| formula | system | functional | remark | result |
|---|---|---|---|---|
| Ge(111), with one H on each top Ge atom | etch step (*Ge)GeH3 → *GeH + GeH2(g) (GeH2 leaving; once the site has reacted with 2 H2), 1.25 nm² cell | HSE06-D3(BJ)//r2SCAN+rVV10 with a ωB97M-V cluster correction | r2SCAN+rVV10 missed its lab check on barriers; a lower path may exist; the products lie above the transition state; the saddle covers only part of the step | Ea 1.75 eV; largest forward energy span between any two states of the reaction profile, including desorption 1.78 eV |
| bare monoclinic HfO2(001) | etch step *HfCl + HCl(g) → *HfCl-Cl + H (on 1 O), where Cl is shared with Hf (HCl splitting its H-Cl bond; once the site has reacted with 1 HCl), 1.06 nm² cell | HSE06-D3(BJ)//r2SCAN+rVV10 | not checked against measurements; the surface is metastable, as it has a lower form | Ea from the adsorbed state 0.09 eV; ΔETS (relative to the separated reactants) -0.21 eV; reverse barrier 0.91 eV; maximum energy climb along the reaction path, from any state to a later one 0.09 eV |
| bare Al(111) facet | reaction AlCl3 → AlCl2* + Cl* (dissociative adsorption), 1.10 nm² supercell | r2SCAN+rVV10 | this method missed its lab check on barriers | Ea from the adsorbed state 0.43 eV; energy of the transition state above the separated reactants -0.77 eV; reverse barrier 0.03 eV |
| bare InAs(110) | etch step CH3F(g) → CH3 (on 1 As) + F (on 1 In) (CH3F breaking its C-F bond), 1.57 nm² cell | rev-vdW-DF2//r2SCAN+rVV10 | not checked against measurements | Ea (from the adsorbed state) 0.64 eV; ΔETS vs. isolated reactants 0.29 eV; reverse barrier 1.40 eV |
| hydroxylated (101) face of α-cristobalite (SiO2) bearing 4.9 Q³ silanols per nm² | etch step (*O)3SiF + HF(g) → (*O)2SiF2 + *OH (HF breaking the Si-O back bond; biaxially strained by -2%), cell area 1.57 nm² | r2SCAN+rVV10 | this method missed its lab check on barriers; a lower path may exist | Ea (from the adsorbed state) 1.63 eV; ΔETS vs. isolated reactants 0.94 eV; reverse barrier 0.84 eV |
| β-Si3N4(0001) with 6.0 NH2 and 6.0 NH per nm² | reaction Si-N-H* + Si2Cl6 → Si-N-Si(SiCl3)Cl2* + HCl (next cycle's ligand exchange; following N-H* + SiCl4 → N-SiCl3* + HCl and then N-SiCl3* + NH3 → N-SiCl2(NH2)* + HCl and then N-SiCl2(NH2)* + NH3 → N-SiCl(NH2)2* + HCl and then N-SiCl(NH2)2* + NH3 → N-Si(NH2)3* + HCl; the grafted Si is bonded to one NH of the surface; SiCl3 = trichlorosilyl), 1.50 nm² cell | RPBE//r2SCAN+rVV10 | r2SCAN+rVV10 missed its lab check on barriers | activation energy Ea measured from the adsorbed state 0.15 eV; ΔETS (vs. separated reactants) 0.54 eV; backward activation energy from the adsorbed product complex -0.03 eV; maximum rise in energy from any state to a later one on the full reaction and desorption profile 0.58 eV |
| (0001)-oriented α-Al2O3 with a hydroxylated surface, 15.3 bridge-bonded OH per nm² | reaction Ni(CO)4 → Ni(CO)3* + CO (neutral ligand's displacement), 1.37 nm² supercell | r2SCAN+rVV10 | not checked against measurements | Ea from the adsorbed state 1.13 eV; energy of the transition state above the separated reactants 0.65 eV; backward barrier from the adsorbed products 0.38 eV; maximum uphill energy along the full pathway through desorption, from any state to any later one 1.13 eV |
| (100)-(2×1) Si0.5Ge0.5 with one Cl on each dimer atom | etch step Cl2(g) → Cl (held as an anion, near the surface but with no covalent bond to it) + Cl (on its neighbour Si and a further Ge), with the surface's Si-Ge parted (the first reaction of Cl2 near the Si-Si back bond of (*Ge)(*Si)SiCl2; once the site has reacted with 1 Cl2), 1.22 nm² supercell | r2SCAN+rVV10 | this method missed its lab check on barriers; a higher saddle may lie on the way; another bond may react more easily; includes the strain of a crowded layer; one random arrangement of the alloy | Ea from the adsorbed state 0.68 eV; ΔETS (relative to the separated reactants) 0.47 eV; reverse barrier 0.28 eV; maximum energy climb along the reaction path, from any state to a later one 0.68 eV |
| GaF3(01-12) at its fivefold site | ligand transfer F* + B(CH3)3 → CH3* + BF(CH3)2, which hands CH3 to a top Ga atom (originally bonded to 5 F), 2.01 nm² cell | HSE06-D3(BJ)//r2SCAN+rVV10 | r2SCAN+rVV10 missed its lab check on barriers; a lower path may exist | Ea from the adsorbed state 0.25 eV; ΔETS (relative to the separated reactants) -0.40 eV; backward barrier from the adsorbed product state 0.63 eV |
| Ta(110) with 0.8 F per nm² on its terrace | etch step *TaOF + *F → TaOF2(g) (the Ta is an adatom, and takes F from the terrace), 1.23 nm² cell | rev-vdW-DF2//r2SCAN+rVV10 | not checked against measurements; a higher saddle may lie on the way; its electronic state is in doubt | Ea 0.67 eV |
| amorphous AlOF model | ligand transfer F* + Al(C2H5)3 → C2H5* + AlF(C2H5)2, which hands C2H5 to a top Al atom (originally bonded to 4 F and 2 O), 1.39 nm² supercell | HSE06-D3(BJ)//r2SCAN+rVV10 | r2SCAN+rVV10 missed its lab check on barriers; a higher saddle may lie on the way; a lower path may exist; one site of one small amorphous model; the saddle may be that of another motion; the starting site has a lower form | Ea from the adsorbed state 1.34 eV; ΔETS (relative to the separated reactants) -0.07 eV; backward barrier from the adsorbed product state 1.35 eV |
| β-ZrF4(100) slab | ligand transfer F* + HCOOH → HCOO* + HF, which hands HCOO to a top Zr atom (originally bonded to 6 F), 1.54 nm² supercell | r2SCAN+rVV10 | this method missed its lab check on barriers; the saddle may be that of another motion | Ea from the adsorbed state 1.29 eV; ΔETS (relative to the separated reactants) -0.29 eV; backward barrier from the adsorbed product state 0.04 eV |
| InN(0001) surface with hydrogen adatoms | reaction NH3(g) + H* → NH2* + H2(g) (exchange with a surface group; the molecule's H atom bonds to the surface group's H atom, and the rest of the molecule stays on the surface) at a surface In atom, H adatoms at 0.75 per surface atom, 1.30 nm² cell | RPBE//r2SCAN+rVV10 | not checked against measurements; a higher saddle may lie on the way; the barrier may be largely the molecule's release from another site; the saddle covers only a later part of the step; the saddle may be that of another motion | Ea from the adsorbed state 1.24 eV; energy of the transition state above the separated reactants 0.27 eV |
| (2×1) Si(100) with one hydrogen atom chemisorbed on each atom of the surface dimers | etch step (*Si)2(*SiH)Si(OCH3) + HCl(g) → (*Si)2SiCl(OCH3) + *SiH2 (HCl breaking the Si-Si dimer bond), cell area 1.18 nm² | HSE06-D3(BJ)//r2SCAN+rVV10 | r2SCAN+rVV10 missed its lab check on barriers | Ea (from the adsorbed state) 1.44 eV; ΔETS vs. isolated reactants 1.06 eV; reverse barrier 2.05 eV |
| otherwise H-covered Ge(001)-2×1 | reaction GeCl4(g) → GeCl3* + Cl* (dissociative adsorption; GeCl3 goes to the Sn atom and Cl to the Ge atom) at neighbouring atoms of two dimers in one row (bare Ge and bare Sn), 2.56 nm² cell | rev-vdW-DF2//r2SCAN+rVV10 | r2SCAN+rVV10 missed its lab check on barriers; a lower path may exist | Ea from the adsorbed state 0.28 eV; energy of the transition state above the separated reactants -0.14 eV; reverse barrier 1.93 eV; overall barrier height, largest energy difference between any state and a later, higher one 0.28 eV |
| bare Ni(100) | etch step HF(g) → F (on 2 Ni) + H (on 2 Ni) (HF breaking its H-F bond), 0.96 nm² cell | RPBE//r2SCAN+rVV10 | not checked against measurements | Ea from the adsorbed state 0.31 eV; ΔETS (relative to the separated reactants) 0.54 eV; reverse barrier 0.93 eV; maximum energy climb along the reaction path, from any state to a later one 0.54 eV |